First-principles data

When Fe diffusing by the vacancy mechanism in IrO₂ (iridium oxide) [P4₂/mnm] (on Ir's site, paired with a vacancy of Ir) is calculated with RPBE on r2SCAN geometries (remark: the same calculation in r2SCAN missed its lab check; a saddle isn't fully relaxed; a lower path may be missing), the extrinsic diffusion activation energy (fixed vacancy concentration) is 3.81 eV.
We ran r2SCAN+rVV10//rev-vdW-DF2 on solid Mo(C11H19N2)4 (C11H19N2 has SMILES CC(C)(C)c1cc(C(C)(C)C)[n-]n1) (molecular crystal, space group C2/c, 2 formula units per primitive cell) (remark: the same calculation in rev-vdW-DF2 missed its lab check on differences between like compounds) and found that its electronic sublimation energy (no vibrational corrections) is 196.3 kJ/mol and its enthalpy of sublimation at 298 K, estimated as the static sublimation energy minus 2RT is 191.4 kJ/mol.
When a S atom occupying an O lattice site paired with a Cu atom occupying a Zn lattice site in zincite (zinc oxide) (charge +2, C1 symmetry, local vibrational mode: the 3rd highest of 3 found about its light atoms, mostly of atoms other than the defect's S, in a phonon gap) is calculated with HSE06 at r2SCAN's lattice (remark: its lab check passed, but had no case like this), the wave number within the harmonic approximation is 292 cm⁻¹.
We ran r2SCAN on a Sc atom occupying a Zr lattice site paired with a Ge atom occupying a Zr lattice site in monoclinic zirconia [P2₁/c] (charge -1) and found that its mean Bader charge per atom for 2 O atoms lying 3.0 Å from the defect center is -1.35 e, its Bader effective charge of an individual Zr atom at a distance of 3.0 Å from the defect center is 2.66 e, its Bader effective charge of an individual O atom at a distance of 3.3 Å from the defect center is -1.30 e, its Bader effective charge of an individual O atom at a distance of 3.7 Å from the defect center is -1.34 e, its Bader effective charge of an individual O atom at a distance of 3.8 Å from the defect center is -1.30 e and its Bader effective charge of an individual O atom at a distance of 3.9 Å from the defect center is -1.30 e.
We ran r2SCAN+rVV10 on a short-circuited Ru(0001)/Hf₀.₅Zr₀.₅O₂(111)/Ru(0001) capacitor with a polar Pca2_1 film (6 cation planes thick, ordered alloy, hcp Ru strained to fit the film, abrupt single-domain model, polarization counted from cubic fluorite, with Ge in place of all the outermost cations at its top interface, at the bottom electrode) (remark: this method missed its lab check; includes any change in the interface's bonding) and found that its n-type Schottky barrier for P away from the electrode relative to P toward it is -0.23 eV and its effective screening length λ is -0.033 Å.
When Si-H bond breaking by aqueous NH₂O⁻ etchant on silicon (Si(SiH₃)(OH)₂-H cluster model) (3 further explicit waters, etchant at 1 mol/L, associative path) is calculated with PBE0-D3(BJ)/SMD//B3LYP-D4 (remark: this method missed its lab check; a lower path may exist), the activation free energy at 25 °C (largest rise from the reactants or any earlier minimum) is 67.5 kJ/mol and the log10 of the pseudo-first-order Eyring rate constant per bond in s⁻¹ at 25 °C and 1 mol/L etchant is 1.0.
We ran HSE06 on a N atom occupying an O lattice site in ordered Hf₀.₅Zr₀.₅O₂ [Pc] (on the O site with 2 Hf + 2 Zr neighbours at a mean 2.19 Å, net spin 1 μB at charge 0 and 0 μB at charge -1, in a metastable form at charge 0) (remark: one charge is never the lowest (negative U); such values missed their lab check) and found that its structural relaxation energy of the q = 0 state from the atomic positions of the q = -1 state is 1.13 eV, its mean number of phonons emitted (Huang–Rhys factor) on relaxing in charge state 0 from the charge -1 geometry is 33, its effective phonon energy at charge 0, 0/-1 configuration coordinate is 28 meV, its structural relaxation energy of the q = -1 state from the atomic positions of the q = 0 state is 1.27 eV, its mean number of phonons emitted (Huang–Rhys factor) on relaxing in charge state -1 from the charge 0 geometry is 35 and its effective phonon energy at charge -1, 0/-1 configuration coordinate is 31 meV.
When a H interstitial paired with a Ti atom occupying an Al lattice site in wurtzite aluminum nitride [P6₃mc] (net spin 0 μB at charge +2 and 1 μB at charge +1, in a metastable form at charge +1) is calculated with HSE06 + one-dimensional multiphonon theory (remark: one charge is never the lowest (negative U); the pair isn't bound at some charges; from an extrapolated curve; other routes probably dominate; depends on where the coupling is taken; such values missed their lab check badly, and real capture can be far faster), the σ_n(T = 300 K) for direct multiphonon capture of an electron at a defect of charge +2 is 5.5e-19 cm², the σ_n(T = 150 K) for direct multiphonon capture of an electron at a defect of charge +2 is 6.2e-19 cm², the σ_n(T = 450 K) for direct multiphonon capture of an electron at a defect of charge +2 is 1e-18 cm², the electron trapping coefficient at 300 K via direct multiphonon emission, trap charge state +2 prior to capture is 1.2e-11 cm³/s and the thermal activation energy of σ_n near 300 K, electron capture at q = +2 is 0.02 eV.
We ran r2SCAN+rVV10//rev-vdW-DF2 on the surface reaction SiH₃Cl* → SiH₃* + Cl* on silicon-terminated tetragonal WSi₂(112) precovered with 4.8 CH₃/nm² (1.24 nm² cell) (remark: the same calculation in rev-vdW-DF2 missed its lab check on clean surfaces' barriers; the barrier may be too high, as the path starts above the reactants' lowest state; the surface itself rearranges; the layer rearranges into a higher form than its reference, and a lower one may exist; DFT didn't follow the whole path; it binds differently on the clean surface) and found that its coverage-induced shift of the transition-state energy from its clean-surface value, both relative to the gas phase is 1.53 eV.
When a shorted capacitor of wurtzite Al0.67Sc0.33N (0001) between Si-ended CoSi2(111) electrodes (8 cation planes thick, ordered alloy with zigzag chains of the rarer cation, fluorite-type CoSi2 strained to fit the film, abrupt single-domain model, polarized from bottom to top, with one N vacancy in the outermost layer at the top interface, one per 83 Å², neutral cell, planes counted from the interface that the polarization points away from) is calculated with r2SCAN+rVV10 (remark: not checked against measurements; an electrode reconstructed), the average Bader charge of the cations in cation plane 7 is 2.22 e and the average Bader charge of the cations in cation plane 8 is 2.03 e.
When a K atom occupying a Si lattice site in NiSi (nickel monosilicide) [Pnma] (rich limits set by the pure elements or spontaneous vacancies, ignoring other compounds) is calculated with optB86b-vdW on r2SCAN geometries (remark: not checked against measurements), the heat of solution of bulk potassium at the Ni-rich limit is 3.30 eV and the heat of solution of bulk potassium at the Si-rich limit is 4.28 eV.
We ran harmonic transition-state theory on r2SCAN+rVV10//rev-vdW-DF2 on the dissociation of Si₃H₈* into SiH₃SiH₂* and SiH₃* on the Si-terminated NbSi₂(10-12) slab precovered by CH₃ at 7.8 per nm² (1.53 nm² cell) (remark: the same calculation in rev-vdW-DF2 missed its lab check on clean surfaces' barriers; the surface itself rearranges; it may split as it lands; the saddle has no imaginary mode on a rigid slab; the layer rearranges into a higher form than its reference, and a lower one may exist; may include a further rebuilding of the surface; further bonds break past the saddle) and found that its 200 °C forward rate constant, log10(k/s⁻¹) is -2.0, its 300 °C forward rate constant, log10(k/s⁻¹) is 0.1 and its 400 °C forward rate constant, log10(k/s⁻¹) is 1.5.
We ran ωB97M-V/SMD//B3LYP-D4 with no outer waters on [MoO₂(C₂HO₄)(C₂H₂O₄)(C₂O₄)]⁻ in aqueous solution (distorted octahedral, singlet, ligand bound by 4 carboxyl O, protonated at carboxyl O ×3; ligand, in any protonation state: oxalate) and found that its HOMO level is -10.349 eV, its E_LUMO (possibly a diffuse state) is -0.889 eV, its solvation energy ΔE_solv in implicit solvent is -251.6 kJ/mol and its μ (center-of-mass origin) is 15.01 D.
We ran HSE06-D3//r2SCAN+rVV10 on WCl₅ on clean monoclinic HfO₂(001) (coverage 0.95 per nm², intact) (remark: not checked against measurements; the surface is metastable, as it has a lower form; at best metastable, as a reacted form is lower in r2SCAN+rVV10) and found that its E_ads (negative for stable adsorption) is -4.09 eV.
We ran r2SCAN on r2SCAN+rVV10 geometries on O-doped 2H-MoSe₂ (P63/mmc, 6.25% of Se sites substituted, 2.0×10²¹ cm⁻³) (bulk layered crystal, periodic array of neutral dopants, at the undoped r2SCAN+rVV10 lattice, no spin-orbit coupling) (remark: not checked against measurements) and found that its energy of the conduction-band valley on the K→H line at 0.25 of its length relative to the CB minimum, undoped host is 0.179 eV, its Δ energy of the conduction valley 0.25 of the way from K to H above the CBM, doped vs. undoped is -0.256 eV, its energy of the K valence-band valley below the valence-band maximum in the undoped host is 0.322 eV and its variation with doping of the valence-band valley depth at K below the VB maximum is 0.203 eV.
We ran DD-PBE0 on HSE06 geometries on a F atom occupying a N lattice site paired with a Ca atom occupying a Ga lattice site in wurtzite gallium nitride [P6₃mc] (charge 0, spin 1/2, about C1 symmetry, nucleus: N with 4 Ga at 1.93 to 1.96 Å, 1.96 Å from the atom with the most spin, the lower in isotropic coupling's size of 2 such) (remark: this charge is never the stable one) and found that its a_iso(¹⁴N) is 36.7 MHz, its axial part b of the ¹⁴N hyperfine interaction (A∥ = a_iso + 2b) is 3.81 MHz, its e²Qq/h (¹⁴N) is 0.17 MHz and its atomic spin population (Voronoi partitioning) is 0.086 electrons.
We ran optB88-vdW//rev-vdW-DF2 on the dissociation of adsorbed SiF₄ into adsorbed SiF₃ and F on the Cl-covered, Si-terminated TaSi₂(10-12) surface (3.9 Cl nm⁻²) (1.53 nm² cell) (remark: not checked against measurements) and found that its ΔE_rxn (species adsorbed separately) is -0.34 eV.
When the reaction Hf-N + HCl → Hf-Cl + H-N of one molecule with one Hf-N bond in glassy Hf₂Si₂O₅N₂ (at one 2.12 Å bond picked for a low transition state, with the attacked Hf bonded to 3 O and 2 N, and the leaving N to 1 Si and 2 Hf at angles of 99° and 135° to the bond) is calculated with r2SCAN+rVV10 (remark: a learned potential made the glass), the calculated Γ-point band gap of the cell before the molecule is introduced is 3.23 eV and the calculated cell bandgap at the Γ point with the molecule adjacent, prior to reaction is 3.25 eV.
When calcium- and zirconium-codoped wurtzite GaN, with 16.7% and 16.7% of cation sites occupied, respectively ((0001) film at +2% biaxial strain, one quasi-random Ga32Ca8Zr8N48 cell) is calculated with r2SCAN+rVV10, the mean Z*_⊥(Ga), perpendicular to c is 2.77 e, the mean transverse (Born) effective charge Z*_T of Ga for displacement and polarization along c is 2.81 e, the mean Z*_⊥(Ca), perpendicular to c is 2.16 e, the mean transverse (Born) effective charge Z*_T of Ca for displacement and polarization along c is 2.33 e, the mean Z*_⊥(Zr), perpendicular to c is 3.78 e and the mean transverse (Born) effective charge Z*_T of Zr for displacement and polarization along c is 4.25 e.
When the reaction Si-O-H* + Sn(NMe2)4 → Si-O-Sn(NMe2)3* + HNMe2 (next cycle's ligand exchange; following O-H* + SiCl4 → O-SiCl3* + HCl and then O-SiCl3* + H2O → O-SiCl2(OH)* + HCl and then O-SiCl2(OH)* + H2O → O-SiCl(OH)2* + HCl and then O-SiCl(OH)2* + H2O → O-Si(OH)3* + HCl; the grafted Si is bonded to one O of the surface) on OH-terminated α-cristobalite SiO₂(101) with 4.9 OH nm⁻² as single silanols (1.63 nm² cell) is calculated with RPBE//r2SCAN+rVV10 (remark: r2SCAN+rVV10 missed its lab check on barriers), the barrier height ΔE‡ referenced to the adsorbed reactant state is 0.62 eV, the barrier height measured from the separated reactants is 0.48 eV, the E(TS) − E(adsorbed products) is 0.67 eV and the overall E_a (max. rise from any state to a later state, incl. desorption) is 0.62 eV.
We ran r2SCAN+rVV10 on a shorted capacitor of polar (Pca21) Hf0.5Zr0.5O2 (001) between N-ended TiN(111) electrodes (8 cation planes thick, ordered alloy, rock-salt TiN strained to fit the film, abrupt single-domain model, polarization counted from cubic fluorite, with 1/2 O removed for each outermost cation at its top interface, polarized away from the top interface, planes counted from the interface that the polarization points away from) (remark: not checked against measurements) and found that its DOS at the Fermi level in cation layer 7 is 0.00067 per eV per cation and its DOS at the Fermi level in cation layer 8 is 0.0092 per eV per cation.
We ran r2SCAN on r2SCAN+rVV10 geometries on an O atom (in OH; bonded to H, and to Pt of the surface; accepting an H bond from O) of reacted H2O2 (split into 2 × OH (on Pt)) on bare Pt(111) (coverage 0.94 per nm²) (remark: other products may be lower) and found that its Bader charge on O in the ground state is -1.05 e, its final-state partial charge on O from Bader analysis, including the charge of the core hole is -0.96 e and its change in adsorbate Bader electron population from the ground state to the core-hole state (overestimates electron transfer) is 0.56.
When the 90 O atoms in amorphous gallium-zinc oxide (1:1 Ga:Zn) (defect-free, quenched sample 3) is calculated with HSE06 on r2SCAN geometries (remark: such values missed their lab check; a learned potential made the glass), the average absolute nuclear quadrupole coupling constant C_Q of ¹⁷O across all sites is 4.38 MHz, the mean absolute value of C_Q (e²qQ/h) for ¹⁷O at the 63 sites bound to 3 metal centres is 5.13 MHz and the mean absolute value of C_Q (e²qQ/h) for ¹⁷O at the 27 sites bound to 4 metal centres is 2.64 MHz.
When an extra C atom in amorphous Ti35Si22N43 (in one cell, at the highest saddle of the easiest endless path, with nearby atoms Si 1.87, Ti 1.97, Ti 1.98 Å away, without zero-point energy) is calculated with r2SCAN (remark: not checked against measurements; a cell of the glass isn't fully settled; the settled glass's own saddles weren't calculated, which makes the barrier unsure; for H in metallic glasses such barriers are mostly above the measured ones; a learned potential made the glass), the activation energy of permeation per atom, from diamond is 2.12 eV.